DFT results

Compound	Symmetry	System	Method	Remark	Result
MgGeNP	P3m1	-	optB88-vdW	-	direction-averaged hole mass mh (harmonic mean) 0.336 m_0
ordered Sr0.5Ca0.5ZrO3	P4/mmm, no. 123	-	PBEsol	doubtful	direction-averaged hole mass mh (harmonic mean) 1.242 m_0
Ba2AlTaO6	Fm-3m, no. 225	-	PBE	-	direction-averaged hole mass mh (harmonic mean) 1.145 m_0
Ga2PAs	P3m1	-	GLLB-SC	-	direction-averaged hole mass mh (harmonic mean) 0.205 m_0
YLuO3	R32, no. 155	-	vdW-DF-cx	doubtful	direction-averaged hole mass mh (harmonic mean) 1.915 m_0
w-AlN	-	under uniaxial strain of +2% in the [0001] direction	PBE	-	direction-averaged hole mass mh (harmonic mean) 0.737 m_0; strain energy 4.252 meV atom⁻¹; σ (uniaxial, tension positive) 6.561 GPa
ordered Hf0.25Zr0.25Ti0.5O2	Cm, no. 8	-	RPBE	doubtful: the cell may not be fully relaxed	direction-averaged hole mass mh (harmonic mean) 2.804 m_0
ordered Ge0.25Si0.75O2	C2/m, no. 12	-	LDA (VWN)	-	direction-averaged hole mass mh (harmonic mean) 1.193 m_0